compound & symmetry & case & method & remark & result \\
\hline
MgSnF4 & C2/c & - & r²SCAN & - & field gradient Vzz (Mg) -0.99 ×10²¹ V/m²; field gradient's asymmetry (Mg) 0.96; quadrupole coupling size (Mg) 4.76 MHz; highest NQR line (Mg) 1.27 MHz; field gradient Vzz (Sn) 6.42 ×10²¹ V/m²; field gradient's asymmetry (Sn) 0.70 \\
Au5Sb3 & P4/mmm & - & r²SCAN & - & calculated band gap with spin-orbit coupling 0.00 eV \\
RbBiO2 & C2/c & - & r²SCAN & - & electron mass (along b) 0.59 m_e; electron mass (at 7° from a) 0.62 m_e; electron mass (at 7° from the normal to the ab plane) 2.0 m_e \\
Os3Sn7 & Im-3m & Mössbauer hyperfine parameters of 189Os & r²SCAN & - & isomer shift against a source of ¹⁸⁹Ir (Os) 0.90 mm/s \\
C4H6NiS6 & P21/c & - & r2SCAN+rVV10 & - & distance to the next valence band 0.00 eV \\
V2OF7 & Cm & - & r2SCAN+U+rVV10 & - & electrons per atom (filled shells, V 3d) 2.7; band centre from the valence band top (filled shells, V 3d) -4.50 eV; electrons per atom (filled shells, O 2p) 4.4; band centre from the valence band top (filled shells, O 2p) -3.03 eV; electrons per atom (filled shells, F 2p) 5.5; band centre from the valence band top (filled shells, F 2p) -4.22 eV \\
La4AsSe3 & I4/mmm & - & r2SCAN+rVV10 & metallic, and in good metals electrons carry most of the heat & bulk over shear modulus 1.88; longitudinal sound speed 4.50 km/s; transverse sound speed 2.51 km/s; mean sound speed 2.80 km/s; Debye temperature 273 K; minimum lattice thermal conductivity 0.57 W/(m K) \\
LaMoRuP2 & I-4m2 & - & r²SCAN & - & colour CIELAB (L*) 74; colour CIELAB (a*) 1; colour CIELAB (b*) -1; colour CIELAB (C*) 1 \\
Ni4Al & I4/m & - & r²SCAN & - & quadrupole coupling size (Al) 0.746 MHz; highest NQR line (Al) 0.224 MHz \\
Sc2CrNpO8 & Cmmm & - & r²SCAN & - & net magnetic moment 0.0 μB per atom \\
Mg2ScUN4 & P2/m & - & HSE06 & - & calculated band gap 2.6 eV \\
C10H8B2N4F4 & C2/m & - & r2SCAN+rVV10 & - & elastic constant (C11) 65.2 GPa; elastic constant (C12) -0.8 GPa; elastic constant (C13) 5.6 GPa; elastic constant (C22) 26.2 GPa; elastic constant (C23) 10.9 GPa; elastic constant (C33) 32.0 GPa \\
C12H14N2O10U & P-1 & - & r2SCAN+rVV10 & - & electrons per atom (filled shells, N 2p) 3.6; band centre from the valence band top (filled shells, N 2p) -3.22 eV; electrons per atom (filled shells, H 1s) 0.5; band centre from the valence band top (filled shells, H 1s) -5.61 eV; electrons per atom (filled shells, U 6d) 1.7; band centre from the valence band top (filled shells, U 6d) -3.69 eV \\
CsPt2Te3 & R-3m & - & r2SCAN+rVV10 & - & calculated least direct gap with spin-orbit coupling 0.56 eV \\
HfZnGaAl & Pmmm & - & r²SCAN & - & mean Bader charge (Hf) 1.10 e; mean Bader charge (Zn) -0.54 e; mean Bader charge (Ga) -0.82 e; mean Bader charge (Al) 0.26 e \\
MnCoRuGa & F-43m & - & r²SCAN & - & nearest neighbours (Co–Ga) 2.55 Å; nearest neighbours (Mn–Co) 2.55 Å; nearest neighbours (Mn–Ru) 2.55 Å \\